First-principles data

* IrAuZn2 (space group Cmmm): r2SCAN zinc electric field gradient (Vzz) 4.85 ×10²¹ V/m², EFG asymmetry parameter η at the Zn site 0.98, Zn quadrupolar coupling magnitude 14.3 MHz, max. NQR freq. (Zn) 3.80 MHz
* AgIrF5 (space group C2/c): r2SCAN density 6.35 g/cm³